We ran GGA-PBEsol on In2SSe2 (I4_1md) and found that its computed widest gap in the density of states around E_F is 1.366 eV and its computed E_LUMO − E_HOMO is 1.366 eV.